Calculated properties

formula; symmetry; system; functional; remark; result
face-centered cubic Al(100) grown on cubic CsF(100); -; -; r2SCAN+rVV10; this method failed a lab check: work of separation; work of separation 0.431 J/m²
Ti3Nb on amorphous HfO2; -; -; r2SCAN; a learned potential made the glass; "work function of the parted electrode 3.69 eV; unrelaxed work of separation 4.02 J/m²"
AlB3Fe10; #225; -; r2SCAN; -; bulk modulus 187 GPa
F-43m ZnS(110) on Pbcn MgTe2O5(001); -; -; r2SCAN+rVV10; -; "work of separation 0.401 J/m²; shortest distance across 2.10 Å; interface dipole 1.21 eV"
cubic LaSe(100) grown on monoclinic Ag2SiS3(001); -; -; r2SCAN+rVV10; -; "shortest distance across 2.83 Å; interface dipole -1.17 eV"
Fd-3m TiW(100) [bcc (100)] on Pnma TiSi(001), fit 4; -; -; r2SCAN+rVV10; -; "work of separation 4.03 J/m²; shortest distance across 2.43 Å; contact potential -0.0498 eV"
Immm Nb3B4(001) on P63mc AlN(10-10); -; -; r2SCAN+rVV10; -; "shortest distance across 2.44 Å; interface dipole 0.770 eV"
Fm-3m NaH(100) on I-4 Cu2ZnSnS4(001); -; -; r2SCAN+rVV10; -; "work of separation 0.799 J/m²; shortest distance across 1.61 Å"
P63mc MoN(10-10) on R-3m NaLuS2(10-14); -; -; r2SCAN+rVV10; -; "shortest distance across 2.28 Å; interface dipole 1.54 eV"
Nb(110) on HfO2(100) (polar orthorhombic hafnia structure); -; -; r2SCAN+rVV10; -; spacing 1.43 Å
vertical PtS2/MoS2 heterostructure of monolayers; -; -; HSE06 with r2SCAN's spin-orbit shift; -; "theoretical lower sheet's gap 2.07 eV; theoretical upper sheet's gap 2.62 eV"
P6/mmm NdGa2(0001) on P21 HfZrO4(001) [ferroelectric hafnia (100)]; -; -; r2SCAN+rVV10; -; "shortest distance across 2.23 Å; interface dipole -0.359 eV"
cubic Cs2TeCl6(100) on a HfO2(010) (Pbca) substrate; -; -; r2SCAN+rVV10 with HSE06 band edges; -; "valence offset (film less substrate) -0.0159 eV; conduction offset (film less substrate) -2.84 eV"
R-3 MgTiO3(01-12) on P63/mmc WSe2(0001), fit 2; -; -; r2SCAN+rVV10; -; "work of separation 0.413 J/m²; shortest distance across 3.00 Å; interface dipole 0.190 eV"
face-centered cubic Rh(110) grown on orthorhombic InS(010), fit 4; -; -; r2SCAN+rVV10; this method failed a lab check: work of separation; work of separation 2.79 J/m²
orthorhombic LaInO3; Pnma; -; r2SCAN; -; work of adhesion to Ag(001) by r2SCAN 0.65 J/m²
Ru in contact with amorphous Al2O3; -; -; r2SCAN with HSE06 band edges; "a learned potential made the glass; doubtful"; hole barrier 3.82 eV
hexagonal NbN(10-12) grown on wurtz-stannite AgCd2GaS4(100); -; -; r2SCAN+rVV10; -; "shortest distance across 2.42 Å; interface dipole -0.761 eV"
P-6m2 WN(10-10) on P42/mnm SnO2(110); -; -; r2SCAN+rVV10; this method failed a lab check: work of separation; work of separation 1.66 J/m²
double perovskite strontium yttrium niobate; -; (11-3)-oriented surface; r2SCAN; -; surface energy 1.20 J/m2
GaAs0.875P0.125/Al0.6875Ga0.3125As heterostructure on GaAs(001); -; -; HSE06 + spin-orbit coupling; -; "electron barrier from the first layer into the second 0.188 eV; hole barrier from the first layer into the second 0.365 eV; theoretical first layer's gap 1.40 eV; theoretical second layer's gap 1.95 eV"
β-Ga2O3/β-AlIn0.5Ga0.5O3 on β-In0.25Ga1.75O3(−201); -; -; a dielectric-dependent hybrid + spin-orbit coupling; this method failed a lab check: barrier for holes; hole barrier from the first layer into the second -0.120 eV
monoclinic CuAl(11-2) contact to cubic CaO(100); -; -; r2SCAN+rVV10 with HSE06 band edges; this method failed a lab check: a barrier's change between two metals on one substrate; "electron barrier 2.02 eV; hole barrier 3.29 eV"
Hf2TiN3; P-3m1; -; r2SCAN; -; "density 11.30 g/cm³; energy above competing phases 43 meV/atom; cohesive energy 7.18 eV/atom; states at Fermi level 0.34 per eV per atom"
face-centered cubic Au(110) grown on orthorhombic LaLuO3(100); -; -; r2SCAN+rVV10; this method failed a lab check: work of separation; work of separation 1.24 J/m²
NTi3Zn; #63; -; r2SCAN; -; bulk modulus 160 GPa
LaGaO3(120)–Pd(111) interface; -; -; r2SCAN+rVV10; -; spacing 1.85 Å
B1 NdTe(100) grown on cubic BaO(100); -; -; r2SCAN+rVV10; -; "shortest distance across 2.24 Å; interface dipole 2.72 eV"
Sb3Ru in contact with amorphous ZrO2; -; -; r2SCAN with HSE06 band edges; "a learned potential made the glass; doubtful"; hole barrier 3.30 eV
face-centered cubic Al(111) contact to orthorhombic PtF4(100); -; -; r2SCAN+rVV10 with HSE06 band edges; this method failed a lab check: a barrier's change between two metals on one substrate; "electron barrier 1.46 eV; hole barrier 1.84 eV"
NbV in contact with amorphous HfO2; -; -; r2SCAN with HSE06 band edges; "a learned potential made the glass; doubtful"; hole barrier 4.18 eV
R-3 CaMgC2O6(10-14) on P4/mbm KAlF4(001); -; -; r2SCAN+rVV10 with HSE06 band edges; -; "valence offset (film less substrate) 0.309 eV; conduction offset (film less substrate) -2.19 eV"